First-principles data

Q: What does r2SCAN give for ScGe3 (No. 63)?
A: The compression modulus is 86 GPa.

Q: What does r²SCAN+U give for WKO3 (No. 221)?
A: The compression modulus is 205 GPa.

Task: estimate the r2SCAN result for MgRh2Ga (Fm-3m).
Answer: compression modulus 175 GPa

Q: What does r2SCAN give for Al4PdRu3 (No. 47)?
A: The compression modulus is 209 GPa.

Q: What does r²SCAN+rVV10 give for Ag2HgGeSe2S2 (C2)?
A: The compression modulus is 41 GPa.

Task: estimate the r2SCAN result for AlNi8Co12YLiB6 (No. 216).
Answer: compression modulus 207 GPa

Task: estimate the r2SCAN result for SnAu2SrSe4 (No. 20).
Answer: compression modulus 30 GPa

Q: What does r²SCAN+rVV10 give for Sn7H (P-3m1)?
A: The compression modulus is 36 GPa.

Q: What does r2SCAN give for Co2La4LiNaO12 (No. 14)?
A: The compression modulus is 110 GPa.

Q: What does r²SCAN+rVV10 give for Ti3HfPb4O16 (No. 13)?
A: The compression modulus is 158 GPa.

Q: What does r2SCAN give for Y3NiAl3TiO12 (Ia-3)?
A: The compression modulus is 178 GPa.

When GaN (hexagonal) is measured, the bulk modulus is 210 GPa (derived from measured elastic constants, Brillouin scattering).
Task: estimate the r2SCAN result for zincblende gallium(III) nitride (No. 216).
Answer: compression modulus 197 GPa

Task: estimate the r2SCAN result for Mg3NiTi4N8 (R-3m).
Answer: compression modulus 224 GPa

Q: What does r2SCAN give for Ta2PtO7 (No. 15)?
A: The compression modulus is 159 GPa.

Task: estimate the r²SCAN+rVV10 result for Rh6Pt3Se16 (No. 156).
Answer: compression modulus 72 GPa

Task: estimate the r²SCAN+rVV10 result for TlBaCaY(C2O4)4·8H2O (No. 82).
Answer: compression modulus 30 GPa

Q: What does r2SCAN give for AcK2F5 (No. 63)?
A: The compression modulus is 27 GPa.

Task: estimate the r²SCAN+rVV10 result for Ga7Se10 (No. 155).
Answer: compression modulus 29 GPa

Task: estimate the r2SCAN result for AlBiF6 (No. 148).
Answer: compression modulus 102 GPa

Q: What does r2SCAN give for GaSiAs (No. 44)?
A: The compression modulus is 79 GPa.

Q: What does r2SCAN give for Ag3CrF6 (R-3)?
A: The compression modulus is 62 GPa.

Task: estimate the r²SCAN+rVV10 result for TlBa2AlS4 (Pnma).
Answer: compression modulus 38 GPa

Q: What does r²SCAN+rVV10 give for Ca8Sr3Ba5Si8 (No. 6)?
A: The compression modulus is 36 GPa.

Q: What does r²SCAN+rVV10 give for Sr3TeS2 (No. 12)?
A: The compression modulus is 47 GPa.